Computed values

With r²SCAN, we obtain for InAuLu [P-62m, no. 189] a shear modulus of 45 GPa and an elastic modulus (E) of 117 GPa.